Compound	Symmetry	System	Functional	Remark	Result
C12H11Cl3CoN6	P-1	at 2 GPa	r²SCAN+D3(BJ)	without LO-TO splitting	highest phonon wavenumber at q = 0 (without LO–TO splitting) 3363 cm^-1
ordered Ba0.75Sr0.25Po	Pm-3m	-	PET-MAD-S 1.6 (machine-learned potential)	-	mean atomic volume 44 Å3/atom
InNbO4	P2/c	+1% uniaxial strain along [010]	hybrid DFT (HSE06)	-	theoretical lowest direct band-gap energy E_dir 4.911 eV; median photon energy of the optical transitions 8.835 eV
intermetallic Sn8Pb	I4/mmm	-	DFT (r2SCAN)	-	ΔEf 0.2 eV atom⁻¹